DFT results

ZrNi2Si2 (I4/mmm) was studied in WC, where its N(E) within ~0.2 eV of E_F equals 0.584 states/eV per atom.

Within DFT-HSE06, PtTiSi (P6_3mc, #186) is found to have a N(E) within ~0.2 eV of E_F of 0.223 states/eV per atom.

MnFe2 (Cmcm) (-2.4% biaxial strain in the (100) plane) was studied in DFT (LDA), where its N(E) within ~0.2 eV of E_F equals 1.101 states/eV per atom.

Within DFT-HSE06, ZnInNb4C2 (P-6m2, #187) is found to have a N(E) within ~0.2 eV of E_F of 0.320 states/eV per atom.

Within DFT-HSE06, AuIrTi4 (P4/mmm, #123) (remark: doubtful: the average over energy may be far from the value at the Fermi level itself, and can even change the other way) is found to have a N(E) within ~0.2 eV of E_F of 0.290 states/eV per atom.

Within DFT-PBEsol, GaNb (Cmcm, #63) (-1% biaxial strain in the (010) plane) (remark: doubtful: the average over energy may be far from the value at the Fermi level itself, and can even change the other way) is found to have a N(E) within ~0.2 eV of E_F of 0.262 states/eV per atom.

Within DFT-PBEsol, TaNbWMo (I4/mmm) (-1.5% biaxial strain in the (001) plane, other dimensions held) is found to have a N(E) within ~0.2 eV of E_F of 0.569 states/eV per atom, a strain-induced change in total energy of 13.99 meV per atom and an average in-plane normal stress (+ tensile, − compressive) of -9.377 GPa.

InRhCuHf (F-43m, #216) was studied in DFT-HSE06, where its N(E) within ~0.2 eV of E_F equals 0.499 states/eV per atom and its mean magnitude of the group velocity on the Fermi surface equals 5.121 10⁵ m/s.

Within DFT-PBEsol, Mg3Cu2In (P4/mmm) (on the lattice of Mg3Pd2In) is found to have a N(E) within ~0.2 eV of E_F of 0.309 states/eV per atom, an intraband plasma frequency ω_p (isotropic average) of 7.794 eV, a free-carrier plasma energy in the ab plane of 8.154 eV, a c-axis Drude plasma frequency of 7.018 eV, an orientation-averaged ρλ product of 9.619 10⁻¹⁶ Ω m² and a product of resistivity and electron mean free path in the ab plane of 9.003 10⁻¹⁶ Ω m².

inverse Heusler CoFe2Si (F-43m, #216) was studied in DFT-r2SCAN, where its N(E) within ~0.2 eV of E_F equals 0.521 states/eV per atom, its mean magnitude of the group velocity on the Fermi surface equals 3.848 10⁵ m/s, its spin polarization ratio near the Fermi energy equals -7.90 % and its max. atomic spin moment m_s equals 2.829 Bohr magnetons.

Within MS-B86bl, AuYSTe (R-3m, #166) (on the lattice of LaAuSTe) is found to have a N(E) within ~0.2 eV of E_F of 0.029 states/eV per atom.

Within r²SCAN+rVV10, B19 AuTi (Pmma, #51) (+0.5% biaxial strain in the (001) plane) (remark: doubtful: the average over energy may be far from the value at the Fermi level itself, and can even change the other way) is found to have a N(E) within ~0.2 eV of E_F of 0.740 states/eV per atom.